Computed values

As4B3Ga (R3m); LDA; mean atomic volume: 15.6 Å3/atom
Ga4P2AsSb (Pmm2), -1% biaxial strain in the (100) plane; SevenNet-0+D3(BJ) (machine-learned potential); strain energy: 1.610 meV/atom; direction-averaged in-plane stress σ_ip (positive for tension): -1.153 GPa